DFT results

hydroxylated monoclinic HfO₂ (001) facet with 7.6 μ-OH groups per nm², C atom (bonded to 2 H, O and C) of intact adsorbed EtOH, coverage 0.95 × 10¹⁴ cm⁻² by r2SCAN ΔSCF on r2SCAN+rVV10 geometries (remark: its lab check passed, but had no case like this) => C 1s binding energy (referenced to the vacuum level of the adsorbate-free surface, calibrated to one measured line) 292.12 eV